First-principles data

Formula	Symmetry	Functional	Mean Ti–neighbor distance (3 nearest neighbors) [angstrom]
ZrTi7C2N2	Imm2	DFT (r2SCAN)	2.108
Zr2Ti2CN	Cmmm	DFT (r2SCAN)	2.127
ZrTi3N2	Amm2	DFT (r2SCAN)	2.088